tetragonal Cu2ScLuO2Se2 (P4mm), neutral point defect V(Cu), 32-atom cell, from the pure elements; DFT (r2SCAN) (remark: doubtful: it includes the strain energy of another functional's geometry); formation energy -0.07 eV
In6GaPAs6 (R3m), neutral O interstitial, 42-atom cell, from the pure elements; MACE-MPA-0 (machine-learned potential); formation energy -0.73 eV
PdAl5 (I4/mcm), neutral Pd vacancy, 48-atom cell, Al-rich; DFT (r2SCAN); formation energy 1.45 eV
LiTiNO (Pmmn), neutral N vacancy, 32-atom cell, from the pure elements; MACE-MPA-0 (machine-learned potential); formation energy 2.18 eV
trigonal ZnHgSeTe (P3m1), neutral point defect Hg(Zn) (next to 4 Te), 32-atom cell, from the pure elements; DFT (LDA); formation energy 0.67 eV
Ti2VC2 (C2/m), neutral V-on-Ti antisite (4-fold site), 30-atom cell, from the pure elements; PET-OMat-S (machine-learned potential); formation energy 0.46 eV
La2Ni4AuSb3 (P-4m2), neutral Ni vacancy (site 1 of 3), 30-atom cell, from the pure elements; r2SCAN+rVV10 (remark: doubtful: it includes the strain energy of another functional's geometry); formation energy 0.23 eV
trigonal BaGeOsO6 (P312), neutral point defect Ge(i), 27-atom cell, from the pure elements; r2SCAN+D3(BJ); formation energy -0.90 eV
Ba2Pt5Ga4 (Fmmm), neutral Ba vacancy, 33-atom cell, from the pure elements; PET-OMAD-S (machine-learned potential); formation energy 2.63 eV
tetragonal PdTa (P4/mmm), neutral point defect V(Pd), 32-atom cell, Ta-rich; DFT (r2SCAN); formation energy 2.56 eV
Ag8Cu (P-3m1), neutral Cu interstitial, 36-atom cell, Ag-rich; WC (remark: doubtful: it includes the strain energy of another functional's geometry); formation energy 0.98 eV
tetragonal AlGa2PSb2 (I-4m2), neutral point defect Ga(Sb), 30-atom cell, from the pure elements; DFT (r2SCAN); formation energy 1.77 eV
trigonal CrW2S4Se2 (P3m1), neutral point defect Se(W) (site 2 of 2), 36-atom cell, from the pure elements; DFT (LDA) (remark: doubtful: it includes the strain energy of another functional's geometry); formation energy 6.49 eV
tetragonal AlCuPt2 (P4/mmm), neutral point defect He(i), 32-atom cell, from the pure elements; r2SCAN+D3(BJ); formation energy 4.46 eV
tetragonal Na2FrSbS4 (I-42m), neutral point defect V(Sb), 32-atom cell, from the pure elements; hybrid DFT (HSE06) (remark: doubtful: it includes the strain energy of another functional's geometry); formation energy 4.51 eV
Pd5CuSe8 (I-4m2), neutral C interstitial, 28-atom cell, from the pure elements; DFT-PBEsol; formation energy 3.28 eV